Computed values

DFT-r2SCAN run on PdTl6 (space group P4/mmm) finished: density of states within about 0.2 eV of the Fermi energy = 0.532 states/eV per atom
DFT-PBEsol run on CuAsSe4 (space group C2/m, #12), +5.4% [100]/[010] shear strain finished: density of states within about 0.2 eV of the Fermi energy = 0.522 states/eV per atom, E_strained − E_unstrained = 2.616 meV atom⁻¹, tangential stress = 0.811 GPa
LAK run on MgTiCdGa (space group Pmmm), -1% biaxial strain in the (010) plane finished: density of states within about 0.2 eV of the Fermi energy = 0.443 states/eV per atom, mean magnitude of the group velocity on the Fermi surface = 4.589 10⁵ m/s
TPSS run on Co4CuAl5 (space group R-3m, #166) finished: density of states within about 0.2 eV of the Fermi energy = 0.558 states/eV per atom
DFT-r2SCAN run on Mg5NiIn (space group P4/mmm, #123) finished: density of states within about 0.2 eV of the Fermi energy = 0.376 states/eV per atom
DFT-r2SCAN run on RhPdIn2 (space group P4/mmm), started as P4/mmm (form 2) finished: density of states within about 0.2 eV of the Fermi energy = 0.475 states/eV per atom, mean magnitude of the group velocity on the Fermi surface = 5.329 10⁵ m/s, isotropic shear modulus μ (Hill approximation) = 37.48 GPa, isotropic Young's modulus in the Voigt–Reuss–Hill (VRH) scheme = 103.8 GPa, elastic tensor component C11 = 179.3 GPa, elastic tensor component C12 = 131.3 GPa
OFR2 run on TaCu (space group P4/nmm, #129) finished: density of states within about 0.2 eV of the Fermi energy = 0.755 states/eV per atom, mean magnitude of the group velocity on the Fermi surface = 4.537 10⁵ m/s
vdW-DF3-opt2 run on SnAl2C (space group R-3m) finished: density of states within about 0.2 eV of the Fermi energy = 0.258 states/eV per atom, mean magnitude of the group velocity on the Fermi surface = 9.993 10⁵ m/s
DFT-HSE06 run on Hf3Si (space group Pmmn, #59) finished: density of states within about 0.2 eV of the Fermi energy = 0.374 states/eV per atom
BEEF-vdW run on EuNiSn3 (space group I4mm, #107) finished: density of states within about 0.2 eV of the Fermi energy = 0.416 states/eV per atom, spin polarization P close to the Fermi level = 18.59 %, highest spin magnetic moment among all atomic sites = 6.614 Bohr magnetons
MS0 run on Co2Ga3 (space group P-3m1) finished: density of states within about 0.2 eV of the Fermi energy = 0.820 states/eV per atom
vdW-DF2 run on TiV2CrC4 (space group R3m), +1.5% biaxial strain in the (0001) plane, other dimensions held finished: density of states within about 0.2 eV of the Fermi energy = 0.608 states/eV per atom
DFT-HSE06 run on AlB4N2P3 (space group R3m, #160) finished: density of states within about 0.2 eV of the Fermi energy = 0.105 states/eV per atom
LAK run on NiAuPd3Al (space group P-6m2, #187), using the NiAuPd3In cell parameters finished: density of states within about 0.2 eV of the Fermi energy = 0.420 states/eV per atom
DFT-r2SCAN run on La2BiAs (space group P4/mmm, #123), at 1 gigapascals finished: density of states within about 0.2 eV of the Fermi energy = 0.059 states/eV per atom
vdW-DF-cx run on HfRhIn5 (space group P4/mmm, #123), at 1 gigapascals finished: density of states within about 0.2 eV of the Fermi energy = 0.410 states/eV per atom
AM05 run on C15 ScNi2, at 2.5 gigapascals finished: density of states within about 0.2 eV of the Fermi energy = 0.691 states/eV per atom
WC run on Ta5Mo3 (space group P4/mmm, #123) finished: density of states within about 0.2 eV of the Fermi energy = 0.904 states/eV per atom
DFT-r2SCAN run on TiV3C3 (space group R3m, #160), +3% equibiaxial strain in (0001) finished: density of states within about 0.2 eV of the Fermi energy = 0.655 states/eV per atom, E_strained − E_unstrained = 22.48 meV atom⁻¹, mean in-plane stress σ∥ (positive = tensile) = 11.64 GPa
rMS-RPBEl run on LuNdO2 (space group R-3m, #166) finished: density of states within about 0.2 eV of the Fermi energy = 0.573 states/eV per atom, mean magnitude of the group velocity on the Fermi surface = 2.973 10⁵ m/s, spin polarization P close to the Fermi level = 53.80 %, highest spin magnetic moment among all atomic sites = 3.149 Bohr magnetons
PBEsol+SOC run on Mn3Pt (space group Pm-3n, #223) (remark: not the ground state) finished: density of states within about 0.2 eV of the Fermi energy = 1.743 states/eV per atom, highest spin magnetic moment among all atomic sites = 3.146 Bohr magnetons, maximum absolute m_orb over all atomic sites = 0.041 Bohr magnetons; vs observed: Mn3Pt (phase not stated): ordered moment 3 μB (for Mn, triangular structure, neutron diffraction)
DFT-r2SCAN run on ErZn5 (space group P6/mmm, #191) finished: density of states within about 0.2 eV of the Fermi energy = 0.899 states/eV per atom, spin polarization P close to the Fermi level = -68.57 %, highest spin magnetic moment among all atomic sites = 2.740 Bohr magnetons
DFT-r2SCAN run on anti-CdI2-type ditantalum carbide, +1.5% equibiaxial strain in (11-20) finished: density of states within about 0.2 eV of the Fermi energy = 0.233 states/eV per atom, E_strained − E_unstrained = 10.38 meV atom⁻¹, mean in-plane stress σ∥ (positive = tensile) = 7.828 GPa
DFT-r2SCAN run on W3Mo4 (space group Fmm2, #42), at 6 gigapascals finished: density of states within about 0.2 eV of the Fermi energy = 0.518 states/eV per atom